DFT results

When Ga₃Al₂Sb₃Se₃ (Pmm2) is calculated with PET-OMat-S (machine-learned potential), the formation energy is -0.3 eV atom⁻¹.

When SnCuPdSc (F-43m) is calculated with GGA-PBEsol, the N(E) within ~0.2 eV of EF is 0.365 states/eV per atom, the ⟨vF⟩ is 5.388 10⁵ m/s, the Voigt–Reuss–Hill shear modulus is 32.23 GPa, the Young's modulus (Voigt–Reuss–Hill average) is 89.19 GPa, the single-crystal elastic constant C11 is 140.7 GPa and the single-crystal elastic constant C12 is 121.2 GPa.

We ran r²SCAN on an arsenic atom occupying a nitrogen lattice site (site 2 of 4) in W₄NbCN₄ (P3m1) (1 in 16) and found that its substitution energy E_sub is 2.7 eV.

We ran HSE on a neutral Pd vacancy in La2PdSi3 (P6/mmm) (24-atom cell) and found that its N(E) within ~0.4 eV of EF is 0.380 states/eV per atom.

When VPO₅ (P4/nmm) is calculated with TASK, the orientationally averaged effective hole mass (harmonic average) is 1.993 m₀.

When the (001) surface of PbTe2 (Pa-3) (11.4 Å film) is calculated with GGA-PBEsol, the theoretical minimum direct band gap is 0.429 eV.

We ran r²SCAN on Ti2Co3IrPt2 (C2/m) (remark: doubtful) and found that its formation energy is -0.6 eV atom⁻¹.

We ran PET-MAD-S 1.6 (machine-learned potential) on a neutral aluminum-on-copper antisite (next to 6 Al and 8 Cu) in Al₃Cu₄ (R-3) (28-atom cell, Cu-rich) and found that its E_f is 0.8 eV.

We ran r²SCAN on a neutral zirconium-on-palladium antisite (site 1 of 5) in ordered Zr₀.₂₅Ti₀.₇₅Pd₃ (P4/mmm) (32-atom cell, from the pure elements) and found that its E_f is 2.1 eV.

We ran GGA-PBEsol on VNbO₅ (P-1) and found that its mean atomic volume is 11 A^3/atom.

When a (0 0 1)-oriented surface of Ni₅Pt₆Mo (Immm) (17.1 Å film) is calculated with GGA-PBEsol, the magnetic moment per atom is 0.2 μB/atom.

We ran r²SCAN on a neutral nitrogen vacancy in InHf₄GeN₂ (P-6m2) (32-atom cell, from the pure elements) and found that its E_f is 4.3 eV.

When the (100) surface of Ag8Cu (P-1) (9.4 Å film) is calculated with EAM (force field), the γ_surf is 1.1 J/m².

When SnZr₂ (P6₃/mmc) is calculated with HSE (remark: doubtful), the N(E) within ~0.2 eV of EF is 0.193 states/eV per atom.

When an iridium atom occupying a silver lattice site in phi-In₂Ag (I4/mcm) (1 in 8) is calculated with r²SCAN, the lattice constant a is 6.850 angstrom, the length of lattice vector c is 5.635 angstrom, the average distance from the impurity site to the 10 nearest atoms is 2.835 angstrom and the change in average atomic volume is -1.646 %.

When GaCoZr₂ (P2₁/m) is calculated with GGA-PBEsol, the formation energy is -0.5 eV atom⁻¹.

We ran GGA-PBEsol on a (10-10)-oriented slab of Y₃PSe₂ (about 14 Å thick ({211} on the underlying cubic axes), with In for the outermost Y) and found that its mean nearest-neighbour (NN) spacing is 2.762 angstrom, its thickness between the outermost atoms is 13.14 angstrom and its separation between a replacement atom and the closest atom in the rest of the thin film is 2.740 angstrom.

We ran r²SCAN on a neutral indium interstitial in In₈Mg₄Ba (C2/m) (26-atom cell, from the pure elements) (remark: doubtful) and found that its E_f is 1.4 eV.

We ran r2SCAN+D3(BJ) on a neutral S-on-V antisite (14-fold site) in V2S (P4/nmm) (24-atom cell) and found that its N(E) within ~0.4 eV of EF is 0.689 states/eV per atom.

We ran r²SCAN on the (110) surface of CaMgY2 (P4/mmm) (10.6 Å film) and found that its γ_surf is 0.8 J/m².

We ran r²SCAN on a (0001)-oriented surface of BiGa₃ (P6₃/mmc) (9.2 Å film) and found that its γ_surf is 0.4 J/m².

We ran GGA-PBEsol on a neutral iron vacancy (14-fold site) in GaFe₄Ti₃ (P4/mmm) (32-atom cell) (remark: doubtful: a label or description may not fit the structure that was computed) and found that its N(E) within ~0.4 eV of EF is 0.826 states/eV per atom.

When a neutral zinc vacancy (next to 2 Ni and 7 Zn) in Zn₆Ni (Cmcm) (28-atom cell) is calculated with HSE, the N(E) within ~0.4 eV of EF is 0.244 states/eV per atom.

We ran GGA-PBEsol on ScAl2 (P63/mmc) and found that its N(E) within ~0.4 eV of EF is 0.602 states/eV per atom.